DFT results

Q: What does r²SCAN give for magnesium tin cadmium selenide (Mg2SnCdSe4) in C2/m, monoclinic?
A: The density is 5.400 g/cm³, the mean distance to the nearest neighbour is 2.784 Å, the lattice constant a is 13.41 Å, the lattice constant b is 4.009 Å, the lattice constant c is 6.916 Å and the β of the conventional cell is 99.89 °.

Task: estimate the GGA-PBEsol result for intermetallic Ni3Co4Pt3 in P3m1, trigonal.
Answer: density 13.60 g/cm³, mean distance to the nearest neighbour 2.495 Å, lattice constant a 2.616 Å, lattice constant c 20.53 Å and mean distance from the Ni site to its 12 nearest neighbours 2.543 Å

Q: What does r²SCAN give for Sr4GeSeBr2 in P2/m, monoclinic?
A: The density is 4.070 g/cm³, the mean distance to the nearest neighbour is 3.124 Å, the lattice constant a is 7.900 Å, the lattice constant b is 4.592 Å, the lattice constant c is 7.901 Å and the β of the conventional cell is 109.6 °.

Q: What does r²SCAN give for In6PAs2Sb3 in P1, triclinic?
A: The density is 5.463 g/cm³, the mean distance to the nearest neighbour is 2.669 Å, the lattice constant a is 4.451 Å, the lattice constant b is 7.724 Å, the lattice constant c is 11.79 Å and the mean distance from the In site to its 4 nearest neighbours is 2.732 Å.

Q: What does GGA-PBEsol give for CsLiOsO4 in I-4?
A: The density is 4.446 g/cm³, the mean distance to the nearest neighbour is 2.000 Å, the lattice constant a is 6.159 Å, the lattice constant c is 7.761 Å and the mean distance from the Li site to its 4 nearest neighbours is 2.035 Å.

Q: What does GGA-PBEsol give for Co8InGeAl6 in Fmmm, orthorhombic?
A: The density is 7.248 g/cm³, the mean distance to the nearest neighbour is 2.446 Å, the lattice constant a is 5.780 Å, the lattice constant b is 8.082 Å, the lattice constant c is 16.10 Å and the mean distance from the Ge site to its 8 nearest neighbours is 2.476 Å.

Q: What does r²SCAN give for intermetallic Pd2Ga3 in P6_3/mmc, hexagonal?
A: The density is 8.234 g/cm³, the mean distance to the nearest neighbour is 2.538 Å, the lattice constant a is 3.807 Å, the lattice constant c is 13.56 Å and the mean distance from the Ga site to its first shell of neighbours is 2.801 Å.

Task: estimate the GGA-PBEsol result for MoRu8 in I4/mmm.
Answer: density 12.29 g/cm³, mean distance to the nearest neighbour 2.659 Å, lattice constant a 8.038 Å, lattice constant c 3.782 Å and mean distance from the Ru site to its 12 nearest neighbours 2.676 Å

Q: What does r²SCAN give for intermetallic V3Nb2 in R-3m, rhombohedral?
A: The density is 7.380 g/cm³, the mean distance to the nearest neighbour is 2.670 Å, the lattice constant a is 4.390 Å, the lattice constant c is 13.70 Å and the mean distance from the Nb site to its 8 nearest neighbours is 2.725 Å.

Task: estimate the r²SCAN result for copper aluminum oxide (CuAl2O4) in Fd-3m, cubic (+0.5% uniaxial strain along [001]).
Answer: density 4.595 g/cm³, mean distance to the nearest neighbour 1.909 Å, shortest distance from Al to its first shell of neighbours 1.903 Å, longest distance from Al to its first shell of neighbours 1.909 Å and mean transverse strain -0.356 %
Experiment gives unstrained CuAl2O4 (Fd-3m) a density of 4532 kg/m³, or 4.532 g/cm³ (293 K).

Q: What does r²SCAN give for intermetallic PtAu3Cu2Al10 in Amm2, orthorhombic?
A: The density is 7.935 g/cm³, the mean distance to the nearest neighbour is 2.622 Å, the lattice constant a is 5.932 Å, the lattice constant b is 5.451 Å, the lattice constant c is 15.31 Å and the mean distance from the Au site to its 12 nearest neighbours is 2.851 Å.

Q: What does HSE give for ordered Mg0.1Cd0.3Zn0.6S in Pm, monoclinic?
A: The density is 4.085 g/cm³, the mean distance to the nearest neighbour is 2.380 Å, the lattice constant a is 6.822 Å, the lattice constant b is 3.942 Å, the lattice constant c is 16.40 Å and the β of the conventional cell is 97.99 °.